Calculated properties

| Compound | Space group | Case | Method | Result |
|---|---|---|---|---|
| rhombohedral TiInSeS | R3m, #160 | using the ZrInSeS cell parameters | HSEsol | density of states N(E) averaged over approximately EF ± 0.2 eV 0.606 states/eV per atom; Fermi-surface average of vF 3.661 10⁵ m/s |
| NaZnAsO4 | I-4 | -1% uniaxial strain along [100] | HSE06 | computed band-gap energy 4.99 eV |